Crystal, Symmetry, System, Functional, Remark, Surface energy per unit area [J m⁻²]
Zr5MoRh4 (110), P4/mmm, 4.7 Å thick, GGA-PBEsol, -, 1.79
PdNi2Al3 (110), P4/mmm, 10.3 Å thick, r²SCAN, -, 1.61
MnFe7, Cmmm, "(010) surface, 5.9 Å film", MEAM (force field), -, 2.25
TiPdAu2 (100), Pmmn, 7.0 Å thick, GGA-PBEsol, -, 1.52
Ag4Cu3Al (11-20), R3m, 5.6 Å thick, HSE, doubtful: it includes the strain energy of another functional's geometry, 1.00
LaAuSn, P63mc, "(11-20) surface, 7.1 Å film", HSE03, doubtful: it includes the strain energy of another functional's geometry, 1.10
PtCu2 (101), I4_1/amd, 10.9 Å thick, r2SCAN+SOC, doubtful: it includes the strain energy of another functional's geometry, 2.11
Co3PtNi3 (0001), P6_3/m, 8.2 Å thick, GGA-PBEsol, -, 2.26
Co3NiCu2 (11-20), P-6m2, 4.9 Å thick, r²SCAN, -, 2.25
Fe2Ge (100), I4/mmm, 7.6 Å thick, HISS, doubtful: it includes the strain energy of another functional's geometry, 1.16
Co6GaAl5 (010), Cmmm, 18.0 Å thick, MACE-MPA-0 (machine-learned potential), -, 2.09
Zr2PtGe (010), P2_1/m, 3.9 Å thick, PET-OMat-S (machine-learned potential), -, 1.67
Co2Pd2Ni3, R3m, "(11-20) surface, 5.1 Å film", GGA-PBEsol, -, 2.22
PbCdSn2Te4 (010), C2/m, 6.6 Å thick, GGA-PBEsol, -, 0.42
Pb4SnS3Se2, Imm2, "(010) surface, 11.9 Å film", SevenNet-l3i5 (machine-learned potential), -, 0.09
Ca2VIr3 (10-10), P6_3/mmc, 9.5 Å thick, GGA-PBEsol, -, 1.66
Ni3Bi2Te2 (001), C2/m, 11.5 Å thick, PET-OMat-S (machine-learned potential), -, 0.30
LaGaAl3 (100), I4mm, 10.6 Å thick, GGA-PBEsol, -, 1.08
PtAu5, Cmmm, "(010) surface, 17.9 Å film", GGA-PBEsol, -, 1.26
TaIr5, Cmmm, "(010) surface, 11.6 Å film", HSE, doubtful: it includes the strain energy of another functional's geometry, 3.03
Pb4O2SBr2 (010), C2/m, 8.1 Å thick, r²SCAN, -, 0.35
SrIrSi (100), P4/nmm, 12.2 Å thick, r²SCAN, -, 1.19
VSn (101), I4/mmm, 12.4 Å thick, BEEF-vdW, doubtful: it includes the strain energy of another functional's geometry, 1.41
SrAuAs, P-6m2, "(11-20) surface, 6.7 Å film", PET-OMat-S (machine-learned potential), -, 0.71
Rb2KOCl (110), Cmcm, 15.8 Å thick, GGA-PBEsol, -, 0.25
TiVMo2N4 (11-20), P3m1, 5.6 Å thick, r²SCAN, -, 2.53
HfZrAg2 (110), P4mm, 7.3 Å thick, r2SCAN+SOC, doubtful: it includes the strain energy of another functional's geometry, 1.71
ZrNbGa, I4/mmm, "(100) surface, 9.6 Å film", HSE, doubtful: it includes the strain energy of another functional's geometry, 2.30
CoCu2Al (11-20), R3m, 5.2 Å thick, PET-OMat-S (machine-learned potential), -, 1.55
MoNi5 (10-10), P-62m, 15.1 Å thick, HSE, doubtful: it includes the strain energy of another functional's geometry, 2.42
Mg2InN (11-20), R-3m, 8.0 Å thick, HSE, doubtful: it includes the strain energy of another functional's geometry, 1.18
FePt2Ni6 (001), C2/m, 14.4 Å thick, optPBE-vdW, doubtful: it includes the strain energy of another functional's geometry, 2.15